Simulation summary

1. rhombohedral BiZnPTe in No. 166, -0.5% biaxial strain parallel to (0001): rev-vdW-DF2 calculated bandgap energy 0.3 eV
2. monoclinic C₆H₃Cl₃ in No. 15, -0.8% biaxial strain parallel to (001): rVV10 calculated bandgap energy 3.4 eV
3. Pb3CaO4 in Cmmm: WC Hill shear modulus 48.40 GPa, isotropic Young's modulus in the Voigt–Reuss–Hill (VRH) scheme 125.5 GPa, polycrystalline Poisson's ratio ν (Hill average) 0.296, longitudinal acoustic velocity (polycrystalline average) 4.297 km/s, vt (polycrystal) 2.312 km/s, Debye temperature from elastic constants 301.0 K
4. cubic Mg₄Hf₄Cu₃AgAu₄ in No. 215: PET-MAD-S 1.6 (machine-learned potential) (remark: without LO-TO splitting) highest phonon wavenumber at q = 0 (without LO–TO splitting) 264 cm⁻¹
5. triclinic C₁₄H₁₂Ag₂F₆N₄O₄ in No. 2: DFT (LDA) hole effective mass (harmonic mean over directions) 2.891 m₀
6. TaNb2Mn3 in I4/mmm, I4/mmm order with 67% unlike pairs: MS-PBEl (remark: doubtful: it includes the strain energy of another functional's geometry) total-energy difference E − E(ordered P4/mmm) 0.097 meV per atom
7. monoclinic NaTaI₆ in No. 12: rev-vdW-DF2 heat of formation -0.9 eV per atom
8. monoclinic BaPd₂S₄ in No. 11, +0.8% biaxial strain parallel to (001): DFT-HSE06 calculated bandgap energy 1.7 eV
9. orthorhombic Pt₃GeS₄ in No. 25: DFT-r2SCAN heat of formation -0.1 eV per atom
10. monoclinic PbZrSi₂O₇ in No. 5, lattice parameters set to CaZrSi₂O₇ values: MS2 (remark: doubtful) hole effective mass (harmonic mean over directions) 1.875 m₀
11. orthorhombic ordered Hg₀.₂Mg₀.₈S₀.₆Se₀.₄ in No. 44: DFT-HSE06 calculated bandgap energy 2.8 eV
12. orthorhombic RuW₃Ni₂Ag₂Al₈ in No. 69: MACE-MPA-0 (machine-learned potential) frequency of the lowest Γ-point optical mode (negative values denote imaginary frequencies) 41.55 cm⁻¹
13. orthorhombic TiNb₃C₄ in No. 25: DFT-HSE06 calculated bandgap energy 0.0 eV
14. LuRhIn5 in P4/mmm, on the lattice of ScRhIn5: MS1 reflectance R at λ = 589 nm 57.95 %, index of refraction at 589 nm 3.337, imaginary part of the refractive index at 589 nm 3.596, index of refraction at 193 nm 1.258, imaginary part of the refractive index at 193 nm 2.162
15. tetragonal UNiP₂ in No. 129: PET-OMat-S (machine-learned potential) frequency of the lowest Γ-point optical mode (negative values denote imaginary frequencies) 79.92 cm⁻¹
16. TaNbI6Br2 in C2: rVV10 (remark: doubtful: the gap is so narrow that the bands may be inverted) hole effective mass (harmonic mean over directions) 0.718 m₀
17. tetragonal Sr₃AsClBr₂ in No. 123: DFT-HSE06 mean atomic volume 34 Å3/atom
18. cubic MnCoPtAl in No. 216, under biaxial strain of +1% in the (110) plane, other dimensions fixed: TPSS DOS within ~0.2 eV of EF 0.217 states/eV per atom, average electron speed at the Fermi level 7.508 10⁵ m/s, spin polarization near the Fermi level 87.76 %, maximum spin magnetic moment on a single atom 3.486 μB
19. Sn5STe4 in R-3m, +1% biaxial strain in the (10-10) plane: DFT-r2SCAN ε⊥ (normal to the (101̄0) plane) -0.822 %
20. Cu4In4Se7S in Imm2: sX-LDA calculated direct gap Eg,dir 0.795 eV
21. monoclinic ordered Mo₀.₇₅W₀.₂₅Se₂ in No. 8: DFT (LDA) (remark: doubtful: it includes the strain energy of another functional's geometry) total-energy difference E − E(ordered R3m) -0.107 meV per atom
22. monoclinic ordered TiI₂.₅Br₀.₅ in No. 8: DFT-r2SCAN net spin moment 0.2 μ_B/atom
23. monoclinic C₅H₅FBrN in No. 11: r²SCAN+D3(BJ) calculated bandgap energy 2.8 eV
24. trigonal PbB₂F₈ in No. 164: DD-r²SCANH calculated bandgap energy 10.0 eV